DFT results

crystal; case; method; remark; result
amorphous 3:1:1 indium-gallium-zinc oxide; "Zn atom (bonded to 4 O; to 3 O without the defect; 3.83 Å from the defect) at an O vacancy (charge +2; the missing O was bonded to 2 In and 2 Zn; nearest metals Zn at 2.1 Å, In at 2.2 Å, In at 2.4 Å, Zn at 3.1 Å and In at 3.8 Å)"; LAK on r2SCAN geometries; "such values missed their lab check; a learned potential made the glass"; C_Q (e²qQ/h) of ⁶⁷Zn 35.5 MHz
zero-bias junction of FE Hf0.5Zr0.5O2(001) (Pca2_1) with Ti-terminated TiN(111) on both sides; 8 cation planes thick, ordered alloy, rock-salt TiN strained to fit the film, abrupt single-domain model, polarization counted from cubic fluorite, with Ta in place of all the outermost cations and 1/2 O added for each outermost cation at its top interface, polarized away from the top interface; LDA on r2SCAN+rVV10 geometries; "not checked against measurements; the film became distorted at an interface; the reference film became distorted at an interface"; change in electron barrier height at the top interface relative to the stoichiometric interface 0.36 eV